First-principles data

compound; system; theory; remark; result
decomposition of adsorbed HF to F and H adatoms over nickel-terminated delta-Ni₂Si(100) (lattice constants ordered b < a < c); -; RPBE//rev-vdW-DF2; not checked against measurements; energy of reaction with all species adsorbed separately -0.70 eV
elementary step CH₂CHC(O)CHCHCHC* + O* → CH₂CHC(O)CHCCHC* + OH* on Ni(111); -; RPBE//rev-vdW-DF2; "not checked against measurements; close to its periodic image, so may depend on the cell's size"; energy of reaction with all species adsorbed separately 0.43 eV
amorphous Al2O3 with 7.2 OH per nm²; "reaction O-[C4H11Si]* + MoCl5 → O-MoCl4* + [C4H11Si]Cl at a full inhibitor layer of butylsilane (bound by SiH3(nBu) + H* → SiC4H11* + H2; 2.7 per nm²), 1.11 nm² cell"; optB88-vdW//r2SCAN+rVV10; "not checked against measurements; one patch of a glass that a learned potential made; the slab has a lower form"; reaction energy with the products still adsorbed, referenced to the separated reactants -1.06 eV
O₂* → 2 O* step over Ir(111) with ethylcyclopentadienyl (EtCp) preadsorbed at 1.9 ligands/nm²; 1.61 nm² cell; optB88-vdW//rev-vdW-DF2; not checked against measurements; energy of reaction with all species adsorbed separately -2.32 eV
Si₄₀C₄₄H₆₀ model of a-SiC:H at 42 at% H; reaction Si-CH3 + H2 → Si-H + CH4 of one molecule with one Si-CH3 bond, mean over 3 typical bonds; r2SCAN on r2SCAN+rVV10 geometries; "the same calculation in r2SCAN+rVV10 missed its lab check on reaction energies; the glass is a bond-switching model"; ΔE_rxn (vs. free molecule + empty glass, by-product removed to the gas phase, negative = favourable) -0.40 eV
Si(110), with one F on each top Si atom; etch step (*Si)(*SiF)2SiF + F(g) → (*SiF)2SiF2 + *Si• (F• breaking the Si-Si back bond), 1.25 nm² cell; HSE06-D3(BJ)//r2SCAN+rVV10 with a CCSD(T) cluster correction; not checked against measurements; energy of the product relative to the separated reactants -3.42 eV
Cu₂O(100) with bridging OH at an areal density of 5.6/nm², standing in for copper's native oxide; "reaction C6H6N* + H2 → aniline + H* at a full inhibitor layer of aniline (bound by aniline + OH* → C6H6N* + H2O; 4.2 per nm²), 1.43 nm² cell"; r2SCAN+rVV10; this method missed its lab check on layers' densities and losses; "reaction energy with the products still adsorbed, referenced to the separated reactants 0.35 eV; net reaction energy with reactants and products at infinite separation 0.62 eV; energy of desorption of the volatile product 0.26 eV"
surface reaction cyclo[C(CH₂)CHCHCHCH](ads) → cyclo[C(CH)CHCHCHCH](ads) + H(ads) on Ru(0001); -; r2SCAN+rVV10//rev-vdW-DF2; not checked against measurements; energy of reaction with all species adsorbed separately 0.09 eV
surface decomposition of SiHF* to SiF* + H* on the Si termination of TiSi₂(111) in the C54 phase; -; optB88-vdW//rev-vdW-DF2; not checked against measurements; energy of reaction with all species adsorbed separately 0.21 eV
Si₀.₅Ge₀.₅(100)(2×1) with one H per dimer atom; "etch step H(g) → H (on the site's own Si), with the surface's Ge-Si (the named bond) parted (the first reaction of H• near the Si-Ge back bond of (*Ge)2SiH2; once the site has reacted with 1 H2), at a site where one Si atom starts bonded to H at 1.49, H at 1.49, Ge at 2.38, Ge at 2.38 Å, 1.22 nm² cell"; HSE06-D3(BJ)//r2SCAN+rVV10 with a ωB97M-V cluster correction; "not checked against measurements; one random arrangement of the alloy"; energy of the product relative to the separated reactants -1.28 eV
dissociation of adsorbed MoOBr₃ into adsorbed MoOBr₂ and Br on Mo(111); -; rev-vdW-DF2; this method puts whole depositions too far uphill; energy of reaction with all species adsorbed separately -1.80 eV
the reaction BI2* → BI* + I* on Cu(111); -; r2SCAN+rVV10//rev-vdW-DF2; not checked against measurements; energy of reaction with all species adsorbed separately -0.71 eV